Computed values

FeCo₄Pt (P6/mmm, hexagonal)
functional: r2SCAN+rVV10
spin polarisation near the Fermi level: -63.48 %
maximum site-projected spin moment: 3.048 μ_B